Relaxed structures from a DFT study of these cases:
- W on Ga's site with added H near the interface of amorphous SiO2 on β-Ga2O3(-201)
- W on Ga's site near the interface of amorphous SiO2 on β-Ga2O3(-201)

They can include metastable forms and reference structures, such as a clean host or a free molecule. Learned potentials proposed many of the starting structures, and made any amorphous part.

A periodic cell (Ga59HO156Si33W, charge +2, net moment 2 μB), relaxed in r2SCAN:
250
Lattice="10.5862 0 0 0.3246 10.5813 0 0 0 27.0751" pbc="T T T"
Ga 4.117 6.831 0.294
Ga 8.018 0.592 0.367
Ga 10.288 2.888 0.622
Ga 1.78 4.764 0.676
O 9.802 1.108 0.849
O 3.532 5.168 0.864
O 5.841 7.167 0.903
O 8.077 9.394 0.902
O 1.441 3.039 1.141
O 8.991 6.53 1.058
O 2.084 0.334 1.229
Ga 6.4 8.834 1.285
O 10.782 8.88 1.27
O 6.978 1.631 1.431
O 3.06 7.995 1.389
O 4.141 2.384 1.482
O 6.324 4.478 1.469
O 5.165 10.108 1.522
O 9.11 3.845 1.598
O 0.868 5.959 1.717
Ga 4.582 4.093 2.212
Ga 0.176 0.081 2.272
Ga 5.342 1.212 2.327
Ga 7.471 3.235 2.301
Ga 6.612 6.109 2.329
Ga 9.059 8.454 2.267
Ga 2.498 2.096 2.404
Ga 1.502 7.546 2.417
Ga 3.546 9.608 2.394
Ga 9.724 5.452 2.529
O 7.223 7.995 2.977
O 0.817 1.515 3.334
O 1.732 9.31 3.33
O 9.552 10.048 3.276
O 3.013 3.671 3.424
O 5.114 5.677 3.407
O 10.066 7.282 3.423
O 3.515 0.74 3.454
O 5.814 2.873 3.46
O 7.987 5.317 3.461
O 6.373 0.115 3.665
O 8.543 2.293 3.693
O 4.54 8.553 3.693
O 0.138 4.397 3.786
O 2.327 6.553 3.818
Ga 8.055 0.605 4.15
Ga 10.254 2.68 4.191
Ga 1.869 4.822 4.219
Ga 4.064 6.875 4.247
Ga 6.213 9.042 4.232
Ga 1.581 9.408 5.206
Ga 3.449 0.93 5.282
Ga 5.639 3.071 5.254
Ga 7.82 5.203 5.287
Ga 9.98 7.302 5.273
O 5.115 1.416 5.903
O 7.309 3.552 5.917
O 1.053 7.776 5.897
O 3.238 9.849 5.872
O 0.099 0.024 6.018
O 9.482 5.66 5.957
O 8.778 8.484 6.03
O 7.919 0.705 6.055
O 2.304 2.13 6.09
O 10.127 2.798 6.088
O 4.493 4.24 6.097
O 1.723 4.911 6.109
O 6.641 6.389 6.066
O 3.895 7.023 6.11
O 6.05 9.15 6.076
Ga 9.439 10.033 7.006
Ga 6.132 0.353 7.089
Ga 0.747 1.54 7.061
Ga 8.345 2.436 7.074
Ga 2.949 3.651 7.094
Ga 10.563 4.527 7.088
Ga 5.099 5.775 7.085
Ga 2.133 6.657 7.072
Ga 7.237 7.917 7.084
Ga 4.275 8.797 7.087
O 9.534 1.19 8.096
O 1.152 3.296 8.145
O 3.335 5.401 8.115
O 5.485 7.544 8.103
O 2.743 8.185 8.13
O 7.644 9.668 8.069
O 4.91 10.337 8.143
O 6.824 1.847 8.218
O 9.01 3.92 8.208
O 0.589 6.06 8.163
O 10.441 8.979 8.283
O 1.733 0.499 8.354
O 3.949 2.624 8.422
O 6.125 4.727 8.379
O 8.249 6.85 8.394
Ga 9.985 7.288 8.768
Ga 1.567 9.386 8.841
Ga 7.825 5.13 8.863
Ga 3.424 0.938 8.971
Ga 5.64 3.05 8.982
Ga 9.373 1.274 9.923
Ga 3.219 5.488 9.945
Ga 5.192 7.693 9.913
Ga 7.394 9.919 9.874
Ga 0.991 3.385 9.985
O 4.873 5.986 10.531
O 6.929 8.175 10.451
O 9.119 10.21 10.457
O 0.401 1.779 10.616
O 2.618 3.909 10.656
O 2.132 6.803 10.686
O 9.891 7.325 10.682
O 4.182 8.958 10.689
O 1.342 9.434 10.698
O 5.955 0.391 10.827
O 3.149 1.166 10.801
O 7.743 5.185 10.836
O 5.626 3.264 10.864
O 10.376 4.563 10.889
O 8.293 2.218 11.254
Ga 0.649 6.152 11.499
W 7.978 7.068 11.592
Ga 10.272 9.187 11.618
Ga 2.706 8.406 11.737
Ga 8.816 3.94 11.83
Ga 1.495 0.712 11.904
Ga 5.678 4.89 11.922
Ga 6.407 1.847 11.988
Ga 3.528 2.805 12.035
Ga 4.653 10.483 11.957
O 8.674 8.633 12.544
O 10.39 0.163 12.66
O 6.347 6.485 12.696
O 2.941 10.02 12.711
O 4.755 1.602 12.814
O 0.652 7.847 12.845
O 1.917 2.313 12.948
O 4.112 4.442 12.894
O 1.312 5.204 13.008
O 3.597 7.284 12.996
Ga 9.13 1.358 13.064
O 6.938 3.741 13.209
O 8.934 5.947 13.177
O 5.697 9.367 13.158
O 9.672 3.099 13.32
O 7.455 0.74 13.36
H 9.893 5.889 13.358
Ga 7.442 9.538 13.62
Ga 3.01 5.718 13.669
Ga 5.28 7.676 13.734
Ga 0.838 3.531 13.75
Si 0.548 7.923 14.486
O 7.335 7.935 14.644
Si 8.31 6.662 14.701
Si 6.922 3.884 14.876
O 0.851 9.418 14.945
O 1.633 6.862 15.057
O 9.758 7.267 15.124
O 7.688 5.3 15.297
O 0.661 4.242 15.421
O 4.775 7.242 15.407
O 7.625 2.566 15.513
O 5.43 3.971 15.514
O 9.226 0.438 15.554
O 3.084 5.16 15.663
Si 1.454 5.509 15.989
Si 0.447 10.474 16.106
O 1.089 1.181 16.295
Si 8.065 1.276 16.392
O 3.158 2.797 16.405
Si 4.116 4.086 16.434
Si 4.797 8.037 16.784
O 3.855 9.381 16.837
O 6.83 0.331 16.852
O 6.328 8.477 17.155
Si 2.061 2.025 17.318
O 0.886 5.961 17.388
O 0.441 9.573 17.428
O 8.881 1.716 17.696
O 4.403 4.564 17.949
O 4.18 7.129 17.988
Si 6.711 9.798 18.005
O 2.972 1.073 18.216
O 8.065 4.134 18.166
O 1.245 2.991 18.33
Si 3.761 10.128 18.294
O 9.07 6.438 18.672
Si 4.809 5.903 18.825
O 6.412 6.104 18.767
Si 10.687 6.294 18.781
O 5.32 10.153 18.81
Si 8.412 2.72 18.866
Si 0.938 9.233 18.945
O 7.96 9.542 19.006
Si 7.841 5.456 19.087
O 2.53 9.454 19.127
O 0.68 7.686 19.296
O 7.037 2.178 19.533
Si 0.57 3.465 19.749
O 0.463 5.078 19.756
O 10.504 10.136 19.829
O 9.673 2.824 19.861
O 4.257 5.906 20.337
Si 8.961 9.807 20.273
O 7.844 4.977 20.625
Si 6.893 1.56 21.042
O 8.049 0.451 21.117
O 1.374 3.077 21.065
O 5.436 0.9 21.245
O 9.08 8.556 21.294
O 3.276 10.302 21.714
Si 7.258 4.359 22.016
Si 4.354 5.604 21.952
O 7.285 2.742 22.061
Si 4.101 0.831 22.159
O 3.509 2.314 22.193
O 5.696 4.732 22.163
Si 2.305 3.354 22.358
O 2.991 4.817 22.355
O 0.866 8.8 22.524
Si 9.807 8.659 22.754
Si 2.141 9.788 22.82
O 4.496 6.897 22.92
O 8.242 4.926 23.153
O 1.166 0.591 23.315
O 9.261 10.008 23.487
O 9.306 7.348 23.564
O 4.553 0.505 23.675
O 1.432 3.11 23.727
O 3.05 9.2 24.017
Si 8.254 6.224 24.118
O 6.719 6.648 24.252
Si 0.894 1.732 24.4
Si 5.207 7.185 24.382
Si 4.392 9.901 24.641
O 5.508 8.762 24.684
O 9.901 1.609 24.752
Si 8.983 0.24 24.882
O 8.714 5.795 25.595
O 4.268 6.654 25.575
O 7.663 0.707 25.661
O 1.637 1.442 25.832
O 9.928 9.697 25.904
O 4.073 10.5 26.116
O 0.243 7.221 26.31
O 1.81 9.375 26.34
Si 2.251 0.18 26.662
O 10.72 4.629 26.711
Si 9.788 6.035 26.748
Si 0.376 8.777 26.684

A periodic cell (Ga59HO156Si33W, charge +1, net moment 3 μB), relaxed in r2SCAN:
250
Lattice="10.5862 0 0 0.3246 10.5813 0 0 0 27.0751" pbc="T T T"
Ga 4.099 6.834 0.289
Ga 8.003 0.603 0.36
Ga 10.273 2.896 0.624
Ga 1.766 4.769 0.68
O 9.788 1.115 0.84
O 3.517 5.171 0.86
O 5.825 7.175 0.889
O 8.059 9.404 0.888
O 1.428 3.041 1.136
O 8.975 6.544 1.051
O 2.072 0.337 1.22
Ga 6.383 8.843 1.272
O 10.766 8.889 1.261
O 6.957 1.649 1.41
O 3.038 8.004 1.372
O 4.124 2.39 1.474
O 6.307 4.487 1.458
O 5.148 10.116 1.515
O 9.088 3.862 1.579
O 0.844 5.975 1.695
Ga 4.568 4.098 2.212
Ga 0.158 0.086 2.271
Ga 5.328 1.222 2.322
Ga 7.455 3.246 2.296
Ga 6.595 6.117 2.321
Ga 9.041 8.46 2.259
Ga 2.484 2.101 2.403
Ga 1.485 7.552 2.416
Ga 3.525 9.617 2.391
Ga 9.707 5.462 2.528
O 7.204 8.004 2.961
O 0.8 1.523 3.324
O 1.712 9.318 3.323
O 9.531 10.055 3.263
O 2.996 3.677 3.415
O 5.097 5.686 3.394
O 10.049 7.289 3.415
O 3.497 0.748 3.451
O 5.796 2.885 3.452
O 7.969 5.32 3.451
O 6.367 0.126 3.638
O 8.537 2.294 3.666
O 4.522 8.551 3.669
O 10.714 4.399 3.765
O 2.318 6.545 3.794
Ga 8.044 0.614 4.154
Ga 10.241 2.686 4.196
Ga 1.855 4.821 4.228
Ga 4.047 6.878 4.248
Ga 6.186 9.062 4.205
Ga 1.551 9.426 5.208
Ga 3.414 0.948 5.286
Ga 5.604 3.085 5.252
Ga 7.8 5.202 5.283
Ga 9.966 7.31 5.272
O 3.219 9.852 5.849
O 5.094 1.418 5.876
O 7.288 3.548 5.889
O 9.455 5.673 5.948
O 1.046 7.779 5.868
O 0.067 0.042 6.009
O 7.9 0.719 6.043
O 6.614 6.392 6.039
O 8.757 8.498 6.002
O 6.024 9.166 6.043
O 2.265 2.149 6.076
O 10.102 2.817 6.077
O 4.454 4.253 6.084
O 1.695 4.921 6.101
O 3.87 7.03 6.099
Ga 7.205 7.936 7.002
Ga 9.415 10.048 7.024
Ga 6.107 0.368 7.082
Ga 0.717 1.56 7.081
Ga 8.319 2.452 7.074
Ga 2.911 3.663 7.114
Ga 10.535 4.535 7.094
Ga 5.069 5.776 7.096
Ga 2.109 6.664 7.072
Ga 4.243 8.806 7.081
O 7.631 9.687 8.041
O 9.52 1.228 8.087
O 3.296 5.412 8.117
O 0.555 6.072 8.132
O 5.467 7.548 8.065
O 2.723 8.191 8.126
O 4.888 10.34 8.124
O 6.798 1.849 8.207
O 1.12 3.317 8.155
O 8.973 3.953 8.182
O 10.435 8.956 8.243
O 1.725 0.49 8.321
O 6.109 4.708 8.343
O 3.932 2.603 8.378
O 8.195 6.881 8.442
Ga 9.995 7.283 8.828
Ga 7.786 5.098 8.947
Ga 1.543 9.393 8.852
Ga 3.4 0.935 8.982
Ga 5.603 3.044 8.986
H 7.476 7.681 9.407
Ga 9.383 1.363 9.939
Ga 5.154 7.701 9.887
Ga 7.422 10.027 9.868
Ga 0.966 3.441 10.028
Ga 3.14 5.519 9.97
O 6.997 8.171 10.194
O 9.167 10.26 10.359
O 4.838 5.992 10.458
O 0.442 1.788 10.585
O 2.641 3.883 10.614
O 2.051 6.78 10.749
O 9.897 7.359 10.691
O 4.19 8.944 10.712
O 1.353 9.441 10.69
O 3.167 1.142 10.802
O 7.619 5.061 10.831
O 5.971 0.402 10.869
O 5.561 3.207 10.85
O 10.357 4.59 10.928
O 8.33 2.252 11.297
Ga 10.261 9.208 11.587
Ga 0.555 6.164 11.701
W 8.01 6.999 11.654
Ga 5.697 4.883 11.806
Ga 2.692 8.372 11.773
Ga 1.509 0.711 11.911
Ga 3.551 2.796 12.02
Ga 8.806 4.052 12.013
Ga 4.663 10.466 12.005
Ga 6.422 1.868 12.07
O 8.666 8.755 12.445
O 10.405 0.166 12.639
O 6.314 6.407 12.673
O 2.942 10.002 12.716
O 4.749 1.58 12.841
O 0.7 7.841 12.836
O 1.943 2.3 12.939
O 4.182 4.412 12.856
Ga 9.13 1.364 12.997
O 1.439 5.133 13.022
O 8.995 5.839 13.034
O 3.643 7.271 13.005
O 6.962 3.622 13.207
O 5.716 9.342 13.175
O 7.471 0.74 13.4
O 9.711 3.055 13.384
Ga 3.097 5.681 13.65
Ga 7.48 9.508 13.596
Ga 5.363 7.623 13.738
Ga 0.863 3.521 13.77
Si 8.412 6.526 14.486
O 7.392 7.816 14.526
Si 0.56 7.866 14.474
Si 6.962 3.824 14.865
O 0.863 9.367 14.941
O 1.668 6.839 15.064
O 9.778 7.206 15.064
O 7.757 5.222 15.21
O 4.806 7.21 15.407
O 5.47 3.929 15.517
O 0.724 4.187 15.467
O 9.24 0.362 15.609
O 7.65 2.523 15.554
O 3.134 5.132 15.665
Si 1.497 5.484 15.979
Si 0.471 10.414 16.106
O 1.117 1.124 16.302
Si 8.091 1.229 16.41
O 3.195 2.761 16.418
Si 4.154 4.053 16.427
Si 4.826 8.007 16.773
O 3.88 9.349 16.843
O 6.837 0.314 16.882
O 6.357 8.452 17.142
Si 2.087 1.983 17.309
O 0.945 5.941 17.394
O 0.494 9.513 17.435
O 8.899 1.67 17.726
O 4.447 4.532 17.948
O 4.216 7.104 17.99
Si 6.73 9.763 18.005
O 2.996 1.035 18.223
O 8.106 4.114 18.169
O 1.266 2.94 18.33
Si 3.787 10.09 18.299
O 9.116 6.413 18.686
Si 4.846 5.874 18.812
O 6.449 6.083 18.774
Si 10.735 6.261 18.775
O 5.343 10.106 18.827
Si 8.437 2.698 18.869
Si 0.975 9.189 18.951
O 7.979 9.503 19.009
Si 7.881 5.437 19.084
O 2.565 9.417 19.149
O 0.719 7.646 19.326
O 7.051 2.186 19.545
Si 0.597 3.428 19.739
O 0.502 5.04 19.753
O 10.533 10.096 19.83
O 9.695 2.801 19.873
O 4.291 5.88 20.329
Si 8.985 9.784 20.262
O 7.871 4.958 20.627
Si 6.918 1.547 21.041
O 8.076 0.438 21.1
O 1.405 3.039 21.057
O 5.46 0.888 21.255
O 9.087 8.544 21.301
O 3.29 10.296 21.722
Si 4.377 5.584 21.94
Si 7.282 4.342 22.013
O 7.31 2.723 22.074
Si 4.124 0.816 22.165
O 3.534 2.299 22.22
O 5.719 4.715 22.17
Si 2.324 3.338 22.35
O 3.011 4.8 22.344
O 0.87 8.794 22.535
Si 9.809 8.655 22.756
Si 2.149 9.781 22.82
O 4.505 6.878 22.914
O 8.257 4.917 23.157
O 1.176 0.584 23.318
O 9.262 10.009 23.484
O 9.305 7.348 23.574
O 4.577 0.477 23.678
O 1.44 3.107 23.717
O 3.057 9.185 24.016
Si 8.256 6.216 24.119
O 6.718 6.632 24.252
Si 0.9 1.733 24.393
Si 5.205 7.164 24.382
Si 4.396 9.884 24.645
O 9.906 1.61 24.742
O 5.505 8.739 24.702
Si 8.981 0.246 24.875
O 7.661 0.721 25.649
O 8.71 5.792 25.598
O 4.259 6.632 25.57
O 1.641 1.448 25.827
O 9.914 9.702 25.9
O 4.067 10.493 26.113
O 0.232 7.229 26.302
O 1.795 9.384 26.325
Si 2.245 0.182 26.656
O 10.714 4.634 26.704
Si 0.364 8.783 26.679
Si 9.783 6.04 26.751

A periodic cell (Ga59HO156Si33W, charge +1, net moment 3 μB), relaxed in r2SCAN:
250
Lattice="10.5862 0 0 0.3246 10.5813 0 0 0 27.0751" pbc="T T T"
Ga 4.105 6.833 0.296
Ga 8.004 0.595 0.365
Ga 10.275 2.89 0.631
Ga 1.768 4.764 0.683
O 9.791 1.108 0.838
O 3.52 5.167 0.854
O 5.83 7.174 0.895
O 8.061 9.397 0.892
O 1.432 3.033 1.131
O 8.976 6.537 1.052
O 2.076 0.328 1.223
Ga 6.386 8.84 1.299
O 10.77 8.883 1.263
O 6.957 1.639 1.415
O 3.045 7.999 1.381
O 4.127 2.383 1.475
O 6.308 4.479 1.457
O 5.147 10.113 1.517
O 9.087 3.858 1.58
O 0.846 5.972 1.696
Ga 4.57 4.092 2.21
Ga 0.163 0.081 2.272
Ga 5.328 1.214 2.33
Ga 7.455 3.239 2.299
Ga 6.599 6.109 2.321
Ga 9.045 8.457 2.263
Ga 2.486 2.096 2.404
Ga 1.488 7.547 2.421
Ga 3.534 9.61 2.404
Ga 9.706 5.459 2.532
O 7.211 7.998 2.97
O 0.801 1.519 3.323
O 1.717 9.314 3.325
O 9.536 10.051 3.264
O 2.997 3.675 3.411
O 5.098 5.678 3.391
O 10.051 7.286 3.417
O 3.498 0.745 3.455
O 5.797 2.877 3.453
O 7.969 5.316 3.452
O 6.367 0.108 3.643
O 8.537 2.288 3.665
O 4.538 8.546 3.678
O 0.134 4.389 3.754
O 2.322 6.543 3.799
Ga 8.042 0.609 4.151
Ga 10.239 2.683 4.194
Ga 1.856 4.819 4.227
Ga 4.054 6.873 4.248
Ga 6.204 9.043 4.239
Ga 1.555 9.425 5.209
Ga 3.417 0.946 5.29
Ga 5.604 3.087 5.253
Ga 7.791 5.218 5.287
Ga 9.954 7.316 5.277
O 5.095 1.42 5.881
O 7.286 3.557 5.886
O 9.466 5.66 5.923
O 1.036 7.783 5.872
O 3.222 9.852 5.855
O 0.069 0.04 6.011
O 7.899 0.721 6.04
O 6.611 6.407 6.042
O 8.747 8.498 6.012
O 2.265 2.155 6.069
O 10.098 2.815 6.076
O 4.453 4.258 6.081
O 1.69 4.923 6.099
O 3.872 7.029 6.097
O 6.031 9.162 6.071
Ga 9.405 10.046 7.016
Ga 6.11 0.362 7.083
Ga 0.712 1.569 7.066
Ga 8.314 2.457 7.066
Ga 2.909 3.671 7.105
Ga 10.524 4.546 7.102
Ga 5.072 5.786 7.092
Ga 2.105 6.664 7.063
Ga 7.218 7.919 7.099
Ga 4.261 8.8 7.084
O 9.508 1.218 8.084
O 3.292 5.416 8.11
O 0.557 6.083 8.142
O 5.47 7.55 8.083
O 2.722 8.19 8.103
O 7.631 9.693 8.053
O 4.887 10.347 8.128
O 6.796 1.861 8.195
O 1.112 3.322 8.152
O 8.969 3.939 8.193
O 1.72 0.511 8.309
O 6.099 4.72 8.345
O 10.419 8.98 8.267
O 3.924 2.619 8.378
O 8.241 6.833 8.373
Ga 9.962 7.293 8.805
Ga 1.553 9.401 8.791
Ga 7.783 5.13 8.911
Ga 3.398 0.946 8.961
Ga 5.603 3.052 8.965
Ga 9.338 1.367 9.914
Ga 5.245 7.721 9.92
Ga 7.364 9.947 9.876
Ga 0.945 3.449 10.018
Ga 3.131 5.543 9.951
O 6.917 8.264 10.437
O 9.101 10.278 10.425
O 4.815 6.016 10.474
O 0.395 1.802 10.588
O 2.614 3.912 10.619
O 1.385 9.468 10.636
O 2.033 6.792 10.749
O 9.886 7.417 10.694
O 4.17 8.953 10.678
O 5.946 0.441 10.835
O 3.143 1.168 10.782
O 5.55 3.231 10.835
O 7.608 5.096 10.819
O 10.338 4.61 10.924
O 8.302 2.266 11.287
Ga 10.31 9.241 11.452
W 7.981 6.997 11.599
Ga 0.543 6.172 11.694
Ga 2.704 8.379 11.731
Ga 5.673 4.902 11.781
Ga 1.503 0.725 11.893
Ga 4.645 10.478 11.938
Ga 6.395 1.886 12.028
Ga 3.536 2.803 11.998
Ga 8.787 4.064 12.007
O 10.398 0.144 12.611
O 8.749 8.79 12.595
O 6.312 6.399 12.682
O 2.93 10.008 12.688
O 4.734 1.584 12.821
O 0.692 7.854 12.836
Ga 9.122 1.357 12.934
O 1.931 2.305 12.929
O 4.178 4.405 12.856
O 1.412 5.142 13.031
O 8.991 5.837 13.025
O 3.603 7.269 13.009
O 6.967 3.626 13.204
O 5.648 9.35 13.185
H 9.242 8.401 13.335
O 7.46 0.742 13.384
O 9.697 3.042 13.366
Ga 3.084 5.66 13.63
Ga 5.32 7.607 13.708
Ga 7.35 9.579 13.681
Ga 0.844 3.516 13.758
Si 8.388 6.513 14.463
O 7.385 7.834 14.503
Si 0.616 7.873 14.475
Si 6.966 3.815 14.858
O 0.907 9.374 14.942
O 9.753 7.292 14.972
O 1.662 6.823 15.093
O 7.756 5.223 15.216
O 4.814 7.203 15.396
O 7.662 2.517 15.548
O 5.479 3.918 15.517
O 0.718 4.171 15.463
O 9.256 0.346 15.61
O 3.135 5.116 15.665
Si 1.502 5.454 15.989
Si 0.49 10.409 16.112
O 1.127 1.119 16.32
Si 8.108 1.223 16.402
O 3.206 2.751 16.428
Si 4.163 4.043 16.428
Si 4.836 7.997 16.764
O 3.896 9.344 16.835
O 6.852 0.294 16.854
O 6.371 8.441 17.127
Si 2.101 1.975 17.324
O 0.936 5.913 17.398
O 0.506 9.491 17.429
O 8.901 1.662 17.726
O 4.457 4.528 17.946
O 4.228 7.098 17.982
Si 6.747 9.751 17.992
O 3.013 1.025 18.232
O 8.107 4.106 18.168
O 1.279 2.933 18.342
Si 3.803 10.079 18.295
O 9.122 6.404 18.693
Si 4.854 5.87 18.813
O 6.457 6.081 18.776
Si 10.74 6.246 18.785
O 5.362 10.094 18.816
Si 8.436 2.691 18.869
Si 0.989 9.173 18.947
O 7.998 9.497 18.994
Si 7.885 5.428 19.088
O 2.58 9.4 19.14
O 0.735 7.631 19.323
O 7.05 2.176 19.542
Si 0.599 3.416 19.749
O 0.507 5.029 19.765
O 10.548 10.084 19.822
O 9.696 2.791 19.87
O 4.295 5.876 20.327
Si 8.999 9.777 20.255
O 7.876 4.944 20.628
Si 6.923 1.535 21.04
O 8.089 0.433 21.087
O 1.398 3.023 21.07
O 5.47 0.865 21.258
O 9.096 8.538 21.295
O 3.297 10.282 21.718
Si 4.38 5.576 21.939
Si 7.285 4.33 22.016
O 7.313 2.711 22.072
Si 4.128 0.805 22.162
O 3.545 2.291 22.196
O 5.722 4.704 22.164
O 3.014 4.789 22.337
Si 2.332 3.325 22.351
O 0.874 8.786 22.532
Si 9.813 8.648 22.756
Si 2.154 9.772 22.819
O 4.507 6.867 22.913
O 8.26 4.906 23.157
O 1.183 0.578 23.309
O 9.265 10.001 23.482
O 9.307 7.338 23.566
O 4.567 0.482 23.683
O 1.46 3.093 23.724
O 3.06 9.177 24.015
Si 8.26 6.208 24.12
O 6.721 6.621 24.246
Si 0.912 1.718 24.396
Si 5.21 7.161 24.38
Si 4.4 9.877 24.644
O 9.917 1.599 24.739
O 5.517 8.739 24.676
Si 8.989 0.237 24.877
O 8.713 5.787 25.597
O 4.268 6.643 25.573
O 7.67 0.714 25.651
O 1.655 1.428 25.824
O 9.924 9.692 25.897
O 4.076 10.472 26.117
O 0.234 7.22 26.302
O 1.803 9.368 26.328
Si 2.255 0.166 26.662
O 10.716 4.627 26.706
Si 0.369 8.773 26.682
Si 9.785 6.032 26.754
